Calculated properties

C (Fd-3m, no. 227), substitutional W, charge -1, spin 1/2, about D2d symmetry, nucleus: C with 4 C at 1.50 to 1.56 Å, 2.58 Å from the atom with the most spin, mean of 4 alike / HSE / isotropic ¹³C hyperfine coupling constant 55.7 MHz / dipolar ¹³C hyperfine coupling constant T (A∥ = a_iso + 2T) 2.29 MHz / integrated spin magnetization in the atom's Voronoi volume 0.023 electrons / PAW-sphere s spin population of the atom 0.007 electrons / p-orbital spin population in the atom's PAW sphere 0.011 electrons
3C-SiC (F-43m), Al on Si's site next to B on C's site, 3C polytype, charge -1, spin 1/2, about C3v symmetry, nucleus: C with 4 Si at 1.88 to 1.89 Å, 6.31 Å from the atom with the most spin, mean of 3 alike / PBEsol on HSE06 geometries / isotropic ¹³C hyperfine coupling constant 2.72 MHz / dipolar ¹³C hyperfine coupling constant T (A∥ = a_iso + 2T) 1.06 MHz / integrated spin magnetization in the atom's Voronoi volume 0.009 electrons